Calculated properties

A substitutional Mg impurity at the In site in Y$_3$IrPdAgIn$_3$ in P3, no. 143 (1 in every 9 substituted) was studied in r2SCAN+SOC (remark: doubtful: it includes the strain energy of another functional's geometry), where its substitutional energy equals 0.6 eV.
In substituting for La (site 1 of 4) in H-type La2Si2O7 in P-1 (1 in 8) was studied in HSE, where its substitutional energy equals 6.8 eV.
A substitutional Sr impurity at the Sc site in La$_2$ScAlO$_6$ in P2$_1$/c, no. 14 (1 in every 4 substituted) was studied in r2SCAN+D3(BJ)-ATM, where its substitutional energy equals 6.8 eV.
Cd substituting for Ca in CaFeCoC2 in I-4m2 (1 in 5) was studied in MACE-MPA-0 (machine-learned potential), where its substitutional energy equals 2.5 eV.
A substitutional S impurity at the O site in cupric oxide in P4$_2$/mmc, no. 131 (1 in every 16 substituted) was studied in HSE (remark: doubtful: a missing or small moment may come from starting with too little spin, or none), where its substitutional energy equals 1.1 eV.
A substitutional Pb impurity at the Ga site in LaGaAl in P6$_3$/mmc, no. 194 (1 in every 8 substituted) was studied in LDA (remark: doubtful: it includes the strain energy of another functional's geometry), where its substitutional energy equals 0.3 eV.
Cd substituting for Sc in ScBiO4 in Cmmm (1 in 4) was studied in GGA-PBEsol, where its substitutional energy equals 8.2 eV.
Within MS1, a substitutional Nb impurity at the vanadium site in VSiSb in P4/nmm, no. 129 (1 in every 8 substituted) is found to have a substitutional energy of -0.3 eV.
A substitutional N impurity at the O site (next to 1 Fe) in Sr$_4$FeSbO$_8$ in Cmmm, no. 65 (1 in every 16 substituted) was studied in HSE (remark: not the ground state), where its substitutional energy equals 5.0 eV.
A substitutional Zr impurity at the vanadium site in V$_2$Ru$_3$ in I4/mmm, no. 139 (1 in every 10 substituted) was studied in r2SCAN+rVV10, where its substitutional energy equals 0.2 eV.
Within r2SCAN+rVV10, a substitutional Si impurity at the Ga site (next to 4 As) in Ga$_2$Al$_4$As$_5$Sb in R3, no. 146 (1 in every 8 substituted) (remark: doubtful) is found to have a substitutional energy of 1.8 eV.
Within PET-MAD-S 1.6 (machine-learned potential), a substitutional In impurity at the Ga site in Sr$_6$RhGa$_2$ in P31m, no. 157 (1 in every 6 substituted) is found to have a substitutional energy of -0.4 eV.
A substitutional Cd impurity at the In site in Ba$_2$RuInO$_6$ in Fm$\bar{3}$m, no. 225 (1 in every 4 substituted) was studied in LDA (remark: not the ground state; doubtful: it includes the strain energy of another functional's geometry), where its substitutional energy equals 1.6 eV.
Within r2SCAN+D3(BJ)-ATM, a substitutional S impurity at the N site (next to 1 In, 2 Sc and 3 Y) in Y$_3$Sc$_3$In$_2$N$_8$ in P2/m, no. 10 (1 in every 16 substituted) is found to have a substitutional energy of 0.7 eV.
Within LDA, P substituting for S (site 4 of 4) in Hf2SnS4Se2 in P3m1 (1 in 16) (remark: doubtful: it includes the strain energy of another functional's geometry) is found to have a substitutional energy of 2.6 eV.
Within LDA, a substitutional Li impurity at the Si site in tantalum disilicide in P3$_2$12, no. 153 (1 in every 18 substituted) (remark: doubtful: it includes the strain energy of another functional's geometry) is found to have a substitutional energy of 1.1 eV.